Simulation summary

crystal; symmetry; system; method; remark; result
elementary step SiH2* → SiH* + H* on the Si-terminated (210) surface of HfSi (cell with b < c < a); -; -; harmonic transition-state theory on r2SCAN+rVV10//rev-vdW-DF2; the same calculation in rev-vdW-DF2 missed its lab check on barriers; "log10 of the forward rate constant in s⁻¹ (200 °C) 7.4; log10 of the forward rate constant in s⁻¹ (300 °C) 8.5; log10 of the forward rate constant in s⁻¹ (400 °C) 9.2; log10 of the backward rate constant in s⁻¹ (300 °C, per site at unit coverages) 11.3"
tetragonal Re2Al; I4/mmm, No. 139; rhenium–aluminum divacancy; RPBE; not checked against measurements; binding energy (positive if they attract) (Al vacancy and Re vacancy) 0.08 eV
Al-site Mg paired with Al-site Hf at the (11-20) 180° domain boundary in AlN (wurtzite); -; armchair IDB, pair at (0.333, 0.667, 0) and (-0.333, 0.333, -0.5) of nonpolar parent cell, total charge 0, DW area 107 Å²/pair, moving DW kept flat; LDA on r2SCAN+rVV10 geometries; not checked against measurements; "highest overall climb for the wall to pass the defect (easier direction) 1.999 eV; highest overall climb for the wall to pass the defect (harder direction) 2.050 eV; barrier for the same area of wall without the defect 1.946 eV"
amorphous SiO2 with 4.1 OH per nm²; -; "I atom (bonded to Hf; I-Hf 2.82 Å; one of 2 alike) of intact adsorbed HfI4, coverage 0.69 per nm²"; r2SCAN ΔSCF on r2SCAN+rVV10 geometries; "not checked against measurements; one small patch, and a learned potential made the glass; the surface is metastable, as it has a lower form"; "core-level I 3d5/2 binding-energy shift (relative to I bonded to Hf in gaseous HfI4) -2.10 eV; initial-state part of the I 3d5/2 shift (relative to I bonded to Hf in gaseous HfI4) -1.37 eV; final-state (screening) part of the I 3d5/2 shift (relative to I bonded to Hf in gaseous HfI4) -0.73 eV"